Simulation summary

With r²SCAN, we obtain for InOsO4 [P21212] a V/N of 11.7 Å³/atom.
With r²SCAN, we obtain for TlYNbO2 [P1] a mass per unit volume of 7.70 g/cm3, an energy above the lowest-energy combination of other phases of 137 meV atom⁻¹, a crystal binding energy relative to isolated atoms of 5.91 eV/atom and a DOS(E_F) of 0.24 per eV per atom.
Calculations on BaGa12O19(10-10) surface [P63mc] with r²SCAN yield an ionization potential of 4.89 eV.
With HSE06, we obtain for Cs2FeH8 [I-42m] a calculated band gap of 4.31 eV.
With r²SCAN, we obtain for LiBe4P3(011) surface [Cm] a γ_surf of 0.57 J/m2.
Calculations on Ti8C [Fm-3m] (double counting: fixed, bands: r2scan, kelvin: 600) with r2SCAN+DMFT at 600 K with a fixed double counting, paramagnetic yield a charge gap of the paramagnetic DMFT solution of 0.0 eV, a m*/m_band (DMFT) of 1.17, a DMFT electronic specific heat coefficient per formula unit of 24.4 mJ/(mol K²), a largest screened local moment along one axis from paramagnetic DMFT of 0.20 μB and a maximum root-mean-square z component of the instantaneous local moment in DMFT of 1.65 μB.
Calculations on P8O17 [P21/m] with HSE06 yield a calculated lowest direct bandgap of 6.22 eV.
With r2SCAN+rVV10, we obtain for CoAlCrBSe6 [P-31m] a mass per unit volume of 5.58 g/cm3, an energy above the lowest-energy combination of other phases of 226 meV atom⁻¹, a crystal binding energy relative to isolated atoms of 3.90 eV/atom and a DOS(E_F) of 0.27 per eV per atom.
With r2SCAN+rVV10, we obtain for FeNi2Bi [Pmna] a mass per unit volume of 9.17 g/cm3, an energy above the lowest-energy combination of other phases of 37 meV atom⁻¹, a crystal binding energy relative to isolated atoms of 4.38 eV/atom and a DOS(E_F) of 0.43 per eV per atom.
With r²SCAN, we obtain for W3Mn2B4 [Imm2] a formation energy from the elements of -0.35 eV/atom.
Calculations on Zr2Ti6Mn6Fe9Be [R-3m] with r²SCAN yield a V/N of 13.9 Å³/atom.
Calculations on Lu2VO5 [C2/m] with r2SCAN+U yield a formation energy from the elements of -3.44 eV/atom.
With r²SCAN, we obtain for Ti6Ge5 [Ibam] a mass per unit volume of 6.19 g/cm3, an energy above the lowest-energy combination of other phases of 15 meV atom⁻¹, a crystal binding energy relative to isolated atoms of 5.03 eV/atom and a DOS(E_F) of 0.85 per eV per atom.
Calculations on Mn4IrAl [Amm2] with r²SCAN yield a maximum local magnetic moment of 3.70 μB, a magnetisation μ_0M of 0.00 T, a magnitude of the spin polarization at the Fermi level of 0.00 % and an energy of the lowest non-ferromagnetic order relative to the ferromagnetic state of -204 meV per magnetic atom.
Calculations on BiWO4 [C2/m] with r2SCAN+U yield a V/N of 13.5 Å³/atom.
Calculations on Co2Fe6VO8(PO4)3 [C2] with r2SCAN+U yield a formation energy from the elements of -2.00 eV/atom.